[HSE06] C8H7ClO in P2_12_12_1: calculated E_gap = 4.11 eV
[r2SCAN] Na3Y2US6 in C2/m: calculated E_gap = 0.39 eV
[HSE06] AgFeV2O7 in P-1: calculated E_gap = 2.71 eV
[r2SCAN] MgFe4As12 in Im-3: calculated E_gap = 0.00 eV
[r2SCAN] Ce2PuN2Se2 in C2/m: calculated E_gap = 0.00 eV
[r2SCAN] PrBe13 in Fm-3c (remark: 4f levels left out): calculated E_gap = 0.00 eV
[HSE06] LiHfCoSn in F-43m: calculated E_gap = 1.61 eV
[HSE06] Rb3Na2ZnF9 in P-3m1: calculated E_gap = 0.00 eV
[r2SCAN+rVV10] ZnInCl3 in Cc: calculated E_gap = 3.80 eV
[HSE06] high-temperature clinopyroxene LiCrSi2O6: calculated E_gap = 5.31 eV
[HSE06] NiSe in P-3m1: calculated E_gap = 0.00 eV
[HSE06] K2NaTlF6 in Fm-3m: calculated E_gap = 5.70 eV
[r2SCAN] M′-NdTaO4 (remark: 4f levels left out): calculated E_gap = 4.49 eV
[HSE06] CsRe(PO4)2 in P-3: calculated E_gap = 1.59 eV
[HSE06] K3Sc3ZrS8 in R-3m: calculated E_gap = 2.45 eV
[r2SCAN+rVV10] Rb5LiO2Te in P4/mmm: calculated E_gap = 1.02 eV
[r2SCAN] Cs3La3PuO8 in R-3m: calculated E_gap = 1.23 eV
[HSE06] PaZrI6 in P-31m: calculated E_gap = 1.25 eV
[HSE06] Ca10AlTi8NbSi10O50 in P-1: calculated E_gap = 4.59 eV
[r2SCAN] Sr3RhPd in P2_1/c: calculated E_gap = 0.00 eV
[r2SCAN+rVV10] C8H20ClCrNO3 in C2: calculated E_gap = 3.33 eV
[r2SCAN] ZrTiTa2 in F-43m: calculated E_gap = 0.00 eV
[HSE06] La2YScO6 in P2_1/c: calculated E_gap = 6.10 eV
[r2SCAN+U] PbCo2V2O8 in I4_1cd: calculated E_gap = 2.72 eV
[r2SCAN] Sc2NbCo9 in R-3m: calculated E_gap = 0.00 eV
[HSE06] Li4GdBiO6 in C2: calculated E_gap = 3.27 eV
[HSE06] K2BaThTe4 in P2/m: calculated E_gap = 1.95 eV
[HSE06] Na4Y3BiO8 in R-3m: calculated E_gap = 4.25 eV
[HSE06] Na2CuPS4 in I-4: calculated E_gap = 3.38 eV
[HSE06] Ag2Cr3TaS8 in P222_1: calculated E_gap = 0.00 eV
[HSE06] Y5SbAs4 in I4/m: calculated E_gap = 0.00 eV
[HSE06] Cs4I3Cl in Cmmm: calculated E_gap = 4.91 eV